PET-MAD-S 1.6 (machine-learned potential) run on ordered Mg0.5Zn0.5O [R-3m] finished: shear modulus (VRH average) = 90.80 GPa, polycrystalline Young's modulus (Hill) = 231.2 GPa, energy relative to the Cm phase = -3.95 meV per atom